First-principles data

When a C_O-Nb_Zr pair in baddeleyite (zirconium oxide) (charge 0, spin 1/2, on the O site with 4 Zr at a mean 2.21 Å, about C1 symmetry, nucleus: Zr with 6 O at 2.04 to 2.32 Å and 1 C at 2.27 Å, 2.27 Å from the atom with the most spin) is calculated with HSE (remark: not checked against measurements; this charge is never the stable one), the ⁹¹Zr nuclear quadrupole coupling constant (NQCC) is -26.8 MHz and the η is 0.13.

We ran HSE on a W_Hf-Hᵢ pair in HZO (space group Pc) (polar orthorhombic phase, Hf and Zr in alternate (001) planes, charge 0, spin 1/2, about C1 symmetry, nucleus: Zr with 7 O at 2.04 to 2.26 Å, 3.49 Å from the atom with the most spin) (remark: not checked against measurements) and found that its ⁹¹Zr nuclear quadrupole coupling constant (NQCC) is 21.9 MHz and its η is 0.78.